With r2SCAN meta-GGA, we obtain for CdBeSe$_2$ (cadmium beryllium selenide) (space group No. 33) an average QTAIM charge of Cd of 0.82 e, an average QTAIM charge of Be of 1.64 e and an average QTAIM charge of Se of -1.23 e.
Calculations on Rb2KNa3Br6 (space group C2/m) with r²SCAN+rVV10 yield an average QTAIM charge of Rb of 0.82 e, an average QTAIM charge of K of 0.83 e, an average QTAIM charge of Na of 0.88 e and an average QTAIM charge of Br of -0.85 e.
Calculations on YSc$_2$ZnO (yttrium scandium zinc oxide) (space group No. 123) with r2SCAN meta-GGA yield an average QTAIM charge of Y of 1.41 e, an average QTAIM charge of Sc of 1.28 e, an average QTAIM charge of Zn of -2.35 e and an average QTAIM charge of O of -1.61 e.
With r2SCAN meta-GGA, we obtain for Mg6RhCu2 (space group P-3m1) an average QTAIM charge of Mg of 1.34 e, an average QTAIM charge of Rh of -2.57 e and an average QTAIM charge of Cu of -2.74 e.